Calculated properties

| Compound | Space group | System | Method | Result |
|---|---|---|---|---|
| BiIn2Ag9 | P2/m, No. 10 | - | DFT-PBEsol | ⟨d⟩ from the Bi site to its 12 NNs 3.017 angstrom |
| RuZrSr2O6 | I4/m, No. 87 | at 4.5 GPa | DFT-PBEsol | relative volume variation -2.439 % |
| Zn4SSe3 | Pm | - | MACE-MPA-0+D3(BJ) (machine-learned potential) | relative energy vs. the Cm ordering with 42% heteroatomic pairs 2.273 meV atom⁻¹ |
| NbHfSi2 | Pmc21, No. 26 | - | PET-OMAD-S (machine-learned potential) | lowest zone-centre optic mode frequency (negative when imaginary) 111.8 cm^-1 |